At the GFN1-xTB (tight binding) level, ordered Si₀.₅Sn₀.₅ (Fmmm) (-1.2% isotropic strain within the (010) plane) (remark: doubtful: it relaxed to a cell whose proportions differ from the given one's by over 8%; without LO-TO splitting) shows an ω_max(Γ) of 505 cm-1.
According to r²SCAN, ZrN (P63/mmc) (remark: without LO-TO splitting) has an ω_max(Γ) of 459 cm-1.